Calculated properties

Within r2SCAN with the gap of HSE06, with independent particles, NaNbO3 in Pnma, no. 62 is found to have a film k at 532 nm of 0.00 and a real part of the film's complex refractive index at 532 nm of 2.37.

Within r2SCAN with the gap of HSE06, with independent particles, Li4TeO5 in P-1, no. 2 is found to have a film k at 532 nm of 0.00 and a real part of the film's complex refractive index at 532 nm of 1.81.

four-layer Aurivillius SrBi4Ti4O15 in Cmc21, no. 36 was studied in r2SCAN with the gap of HSE06, with independent particles, where its film k at 532 nm equals 0.00 and its real part of the film's complex refractive index at 532 nm equals 2.40.

Within r2SCAN with the gap of HSE06, with independent particles, Na2Ti3O7 in P21/m, no. 11 is found to have a film k at 532 nm of 0.00 and a real part of the film's complex refractive index at 532 nm of 2.09.

NaNbN2 in R-3m, no. 166 was studied in r2SCAN with the gap of HSE06, with independent particles, where its film k at 532 nm equals 0.60 and its real part of the film's complex refractive index at 532 nm equals 3.73.

Ba4Nb2O9 in P63/m was studied in r2SCAN with the gap of HSE06, with independent particles, where its film k at 532 nm equals 0.00 and its real part of the film's complex refractive index at 532 nm equals 1.99.

BaBi2O4 in C2/m, no. 12 was studied in r2SCAN with the gap of HSE06, with independent particles, where its film k at 532 nm equals 0.00 and its real part of the film's complex refractive index at 532 nm equals 2.04.

Within r2SCAN with the gap of HSE06, with independent particles, YTiSbO6 in P312, no. 149 is found to have a film k at 532 nm of 0.00 and a real part of the film's complex refractive index at 532 nm of 2.05.

Within r2SCAN with the gap of HSE06, with independent particles, Ga3BN4 in Cm is found to have a film k at 532 nm of 0.00 and a real part of the film's complex refractive index at 532 nm of 2.29.

Within r2SCAN with the gap of HSE06, with independent particles, alpha-ZnCl2 is found to have a film k at 532 nm of 0.00 and a real part of the film's complex refractive index at 532 nm of 1.74.

Ba4Nb2WO12 in R-3m, no. 166 was studied in r2SCAN with the gap of HSE06, with independent particles, where its film k at 532 nm equals 0.00 and its real part of the film's complex refractive index at 532 nm equals 2.20.

Within r2SCAN with the gap of HSE06, with independent particles, Li2Ta4O11 in R-3c, no. 167 is found to have a film k at 532 nm of 0.00 and a real part of the film's complex refractive index at 532 nm of 2.14.